Calculated properties

At the WC level, Ni3Sn in Fm-3m shows a density of states within about 0.2 eV of the Fermi level of 0.684 states/eV per atom and a mean Fermi velocity of 4.747 10⁵ m/s.

According to HSE06, tetragonal Cu-Pb compound Cu<sub>7</sub>Pb in #139 (remark: doubtful: it relaxed to a cell whose proportions differ from the given one's by over 8%) has a density of states within about 0.2 eV of the Fermi level of 0.229 states/eV per atom, a shear modulus (Hill average) of 17.56 GPa, a Young's modulus (Hill average) of 49.87 GPa, an elastic constant C11 of 142.5 GPa, an elastic constant C12 of 67.80 GPa and an elastic constant C13 of 102.9 GPa.